Calculated properties

Task: estimate the DFT-r2SCAN result for θ-Ni2Si (P63/mmc, hexagonal).
Answer: density 7.552 g/cm³, mean NN distance 2.311 Å, a-axis length 3.873 Å, c lattice constant 4.925 Å and mean Si-site bond distance (CN = 11) 2.450 Å
Measurements on it find a density of 7.91 g/cm³ (θ, hexagonal, high-temperature) and a = 3.805, c = 4.89 Å (Ni2In type, high-temperature θ form).

Task: estimate the DFT-PBEsol result for Sn2GeC (Cm, monoclinic).
Answer: density 7.155 g/cm³, a-axis length 5.596 Å and mean C-site bond distance (CN = 5) 2.383 Å

Task: estimate the DFT-PBEsol result for NaCuCl2 (Amm2, orthorhombic).
Answer: density 3.410 g/cm³, mean NN distance 2.438 Å, a-axis length 3.546 Å, b-axis lattice constant 3.455 Å, c lattice constant 12.52 Å and mean Cu-site bond distance (CN = 5) 2.498 Å

Q: What does DFT-PBE give for TaP (P-6m2, hexagonal)?
A: The density is 11.05 g/cm³, the mean NN distance is 2.541 Å, the a-axis length is 3.320 Å, the c lattice constant is 3.337 Å and the mean P-site bond distance (CN = 6) is 2.541 Å.
Measurements on TaP (α) find a density of 11.04 g/cm³ (X-ray).

Q: What does DFT-PBE give for V2PBr (Amm2, orthorhombic) (pressure: 2.5 GPa)?
A: The density is 4.739 g/cm³, the mean NN distance is 2.391 Å, the smallest first-neighbour distance of phosphorus is 2.328 Å, the longest P–neighbour distance in the first coordination sphere is 2.429 Å and the ΔV/V0 is 3.203 %.

Q: What does DFT (LDA) give for α-cristobalite-like CO2 (P41212, tetragonal)?
A: The density is 3.353 g/cm³, the mean NN distance is 1.362 Å, the a-axis length is 3.978 Å, the c lattice constant is 5.509 Å and the mean C-site bond distance (CN = 4) is 1.381 Å.
Measurements on CO2 (dry ice, Pa-3) find a density of 1560 kg/m³.

Q: What does DFT-PBE give for KFe2Hg9 (P6/mmm, hexagonal)?
A: The density is 10.54 g/cm³, the mean NN distance is 2.915 Å, the a-axis length is 9.268 Å, the c lattice constant is 4.142 Å and the mean Fe-site bond distance (CN = 9) is 2.865 Å.

Task: estimate the DFT-PBEsol result for FePdCo2 (P4/mmm).
Answer: density 9.852 g/cm³, mean NN distance 2.553 Å, a-axis length 3.610 Å, c lattice constant 3.622 Å and mean Co-site bond distance (CN = 12) 2.556 Å

Q: What does DFT-PBE give for WMoRu3Co3 (Pm, monoclinic)?
A: The density is 12.16 g/cm³, the mean NN distance is 2.586 Å, the a-axis length is 5.308 Å, the b-axis lattice constant is 4.235 Å, the c lattice constant is 5.314 Å and the conventional unit-cell parameter β is 119.7 deg.

Task: estimate the DFT-PBE result for PNbSe4 (Cmmm, orthorhombic).
Answer: density 5.163 g/cm³, mean NN distance 2.553 Å, a-axis length 8.704 Å, b-axis lattice constant 8.908 Å, c lattice constant 3.648 Å and mean P-site bond distance (CN = 6) 2.566 Å

Q: What does DFT (LDA) give for La2ScAlO6 (P4/mmm, tetragonal)?
A: The density is 6.371 g/cm³, the mean NN distance is 2.052 Å, the a-axis length is 3.894 Å, the c lattice constant is 7.661 Å and the mean Sc-site bond distance (CN = 6) is 1.974 Å.

Q: What does DFT-PBEsol give for ordered Cd0.5Zn0.5Al2O4 (F-43m, cubic)?
A: The density is 4.883 g/cm³, the mean NN distance is 1.940 Å, the a-axis length is 8.256 Å and the mean Al-site bond distance (CN = 6) is 1.932 Å.

Q: What does DFT-PBE give for ordered In0.5GaAl0.5O3 (R3, rhombohedral)?
A: The density is 6.009 g/cm³, the mean NN distance is 1.953 Å, the a-axis length is 5.143 Å, the c lattice constant is 13.65 Å and the mean In-site bond distance (CN = 6) is 2.198 Å.

Q: What does DFT (LDA) give for AgGaSeTe (I212121, orthorhombic)?
A: The density is 6.121 g/cm³, the mean NN distance is 2.509 Å, the a-axis length is 5.946 Å, the b-axis lattice constant is 6.095 Å, the c lattice constant is 11.50 Å and the mean Ag-site bond distance (CN = 4) is 2.639 Å.

Task: estimate the DFT-PBEsol result for ordered RuGe0.75Sn0.25 (R3, rhombohedral).
Answer: density 10.38 g/cm³, mean NN distance 2.493 Å, a-axis length 6.875 Å, c lattice constant 8.684 Å and mean Sn-site bond distance (CN = 4) 2.593 Å

Q: What does PBE+D3(BJ) give for Ti2Mo2S3Se5 (P3m1)?
A: The density is 5.580 g/cm³, the mean NN distance is 2.473 Å, the a-axis length is 3.300 Å, the c lattice constant is 24.58 Å and the mean Ti-site bond distance (CN = 6) is 2.501 Å.

Q: What does DFT-PBEsol give for HfSnZr2O6Se2 (Fmm2, orthorhombic)?
A: The density is 6.619 g/cm³, the mean NN distance is 2.104 Å, the a-axis length is 7.258 Å, the b-axis lattice constant is 7.558 Å, the c lattice constant is 13.42 Å and the mean Se-site bond distance (CN = 2) is 2.567 Å.

Q: What does PBE+D3(BJ) give for NaS2 (P63/mmc, hexagonal)?
A: The density is 2.589 g/cm³, the mean NN distance is 2.639 Å, the a-axis length is 3.362 Å, the c lattice constant is 11.41 Å and the shortest distance between sodium and a neighbouring atom is 2.802 Å.
As measured, NaS2 (I-42d) has a density of 2.08 g/cm³.

Task: estimate the DFT-PBE result for LiNiO2 (I41/amd, tetragonal).
Answer: density 4.706 g/cm³, mean NN distance 1.957 Å, a-axis length 5.656 Å, c lattice constant 8.616 Å and mean Ni-site bond distance (CN = 6) 1.988 Å
Measurements on LiNiO2 (layered, R-3m) find a density of 4.8 g/cm³ (theoretical (crystallographic) density).

Q: What does r2SCAN+D3(BJ) give for TiSSe (P2/m, monoclinic)?
A: The density is 4.296 g/cm³, the mean NN distance is 2.459 Å, the a-axis length is 5.921 Å, the b-axis lattice constant is 3.458 Å, the c lattice constant is 6.000 Å and the conventional unit-cell parameter β is 90.97 deg.

Task: estimate the DFT-PBEsol result for ordered Ba0.5Sr0.5ZrO3 (Fm-3m, cubic).
Answer: density 5.811 g/cm³ and mean NN distance 2.252 Å

Task: estimate the DFT-PBEsol result for ordered In0.4Ga0.6N (R3m, rhombohedral).
Answer: density 6.507 g/cm³, mean NN distance 1.991 Å, a-axis length 3.313 Å, c lattice constant 40.97 Å and mean N-site bond distance (CN = 4) 2.038 Å

Q: What does DFT-PBEsol give for Na2TiCl6 (Fm-3m, cubic)?
A: The density is 2.387 g/cm³, the mean NN distance is 2.553 Å, the a-axis length is 9.484 Å and the mean Na-site bond distance (CN = 12) is 3.353 Å.

Q: What does DFT-PBE give for Na2O (Fm-3m)?
A: The density is 2.356 g/cm³, the mean NN distance is 2.421 Å, the a-axis length is 5.591 Å and the shortest distance between sodium and a neighbouring atom is 2.421 Å.
Measurements on it find a density of 2.36 g/cm³ and a = 5.56 Å (cF12).

Q: What does DFT-PBEsol give for NbWC2 (R-3m, rhombohedral)?
A: The density is 11.77 g/cm³, the mean NN distance is 2.187 Å, the a-axis length is 3.109 Å, the c lattice constant is 15.20 Å and the mean Nb-site bond distance (CN = 6) is 2.217 Å.

Task: estimate the DFT-PBEsol result for ScInN2 (P-3m1).
Answer: density 6.565 g/cm³, mean NN distance 2.272 Å, a-axis length 3.232 Å and c lattice constant 15.75 Å

Task: estimate the rev-vdW-DF2 result for Zr2TiSe6 (P-3m1, trigonal).
Answer: density 5.451 g/cm³, mean NN distance 2.653 Å, a-axis length 3.691 Å, c lattice constant 18.18 Å and mean Zr-site bond distance (CN = 6) 2.683 Å

Task: estimate the DFT-PBEsol result for PbLaFe2O6 (R32, rhombohedral).
Answer: density 8.242 g/cm³, mean NN distance 2.043 Å, a-axis length 5.415 Å, c lattice constant 13.18 Å and mean Pb-site bond distance (CN = 12) 2.705 Å

Task: estimate the rev-vdW-DF2 result for WTiS2Se2 (P3m1).
Answer: density 6.400 g/cm³, mean NN distance 2.462 Å, a-axis length 3.345 Å, c lattice constant 12.15 Å and mean Ti-site bond distance (CN = 6) 2.470 Å

Q: What does DFT-PBEsol give for L12 Fe3Ni?
A: The density is 8.918 g/cm³, the mean NN distance is 2.460 Å, the a-axis length is 3.479 Å and the mean Ni-site bond distance (CN = 12) is 2.460 Å.

Task: estimate the DFT (LDA) result for Mg3ZnTe4 (P-4m2).
Answer: density 4.332 g/cm³, mean NN distance 2.709 Å, a-axis length 4.424 Å, c lattice constant 12.71 Å and mean Zn-site bond distance (CN = 4) 2.636 Å

Q: What does DFT-PBE give for SnO2 (P42/nmc)?
A: The density is 7.007 g/cm³, the a-axis length is 3.598 Å and the c lattice constant is 5.519 Å.
As measured, SnO2 (P42/mnm) has a density of 6.99 g/cm³.